DFT results

rev-vdW-DF2 run on cubic perovskite CsCdBr3 (space group Pm-3m) (remark: doubtful) finished: reciprocal of the direction-averaged inverse hole effective mass = 1.170 m_0
WC run on GeSb₂Se₂Te₂ (space group #160), 2D sheet, 1 layer finished: reciprocal of the direction-averaged inverse hole effective mass = 1.645 m_0
LDA run on Sc2InGa2N5 (space group Imm2) (remark: doubtful) finished: reciprocal of the direction-averaged inverse hole effective mass = 0.505 m_0
TASK run on O₆PbSr₂Zr (space group #225) (remark: doubtful) finished: reciprocal of the direction-averaged inverse hole effective mass = 0.663 m_0